BaRh2GeAs in I4mm by hybrid DFT (HSE06) => bulk modulus 78 GPa
NaAg3ZrSe4 in P-43m by hybrid DFT (HSE06) => bulk modulus 29 GPa
LuBiO2I2 in P4mm by HSE06+D3(BJ) => bulk modulus 43 GPa
Ru3Ni2 in Cmmm by PET-OMat-S (machine-learned potential) => bulk modulus 248 GPa
ZrTi2Ni3Si3 in P3m1 by PET-OMat-S (machine-learned potential) => bulk modulus 159 GPa
Ba2CuZn in R3m by PET-OMat-S (machine-learned potential) => bulk modulus 8 GPa
LaAuZnSb2 in P3m1 by hybrid DFT (HSE06) => bulk modulus 57 GPa
Ti4C2SbP in P-6m2 by DFT (PBEsol) => bulk modulus 170 GPa
ZrTiAg in P4/nmm by EAM (force field) => bulk modulus 101 GPa
TiCd2 in P6/mmm by MACE-MPA-0 (machine-learned potential) => bulk modulus 78 GPa
Mn2FeZn in P4/mmm by MACE-MPA-0 (machine-learned potential) => bulk modulus 121 GPa
Sn4SiGe5 in R3m by GFN1-xTB (tight binding) => bulk modulus 57 GPa
Ti3Mo2 in I4/mmm by PET-OMAD-S (machine-learned potential) => bulk modulus 138 GPa
Hf3InB in Pm-3m by DFT (PBEsol) => bulk modulus 133 GPa
Cs5AgO2Te in P4/mmm by GAM => bulk modulus 15 GPa
Pd3TeS2Se3 in P3m1 by rVV10 => bulk modulus 62 GPa
PtAs in P-3m1 by DFT (PBEsol) => bulk modulus 135 GPa
HfCo2Au in P4/mmm by PET-OMat-S (machine-learned potential) => bulk modulus 170 GPa
Bi4O4TeSe in Cmmm by PET-OMAD-S (machine-learned potential) => bulk modulus 80 GPa
YOs2GeAs in I4mm by DFT (PBEsol) => bulk modulus 169 GPa
RhIr2Al3 in P4/mmm by PET-OMat-S (machine-learned potential) => bulk modulus 214 GPa
La3Tl2Ga in P-3m1 by hybrid DFT (HSE06) => bulk modulus 53 GPa
BeNa2SnS4 in I-4 by DFT (PBEsol) => bulk modulus 36 GPa
Al4As3Sb in P3m1 by PET-OMat-S (machine-learned potential) => bulk modulus 60 GPa
Sc2Bi3Sb3S12 in R3 by SevenNet-l3i5 (machine-learned potential) => bulk modulus 33 GPa
Au2InO4 in I4_1/a by SevenNet-0 (machine-learned potential) (remark: doubtful: the cell is unstable against strain in DFT) => bulk modulus 125 GPa
ScTa2Ru3 in P4/mmm by PET-OMAD-S (machine-learned potential) => bulk modulus 204 GPa
Zn2Ga3InO8 in R-3m by SevenNet-0 (machine-learned potential) => bulk modulus 159 GPa
LiSrIrH6 in F-43m by DFT (LDA) => bulk modulus 49 GPa
EuLaPt2Zn2 in P-3m1 by hybrid DFT (HSE06) => bulk modulus 66 GPa
In2GaAl2P5 in I-4m2 by PET-OMAD-S (machine-learned potential) => bulk modulus 74 GPa
TiPtIn in P6_3/mmc by DFT (PBEsol) => bulk modulus 161 GPa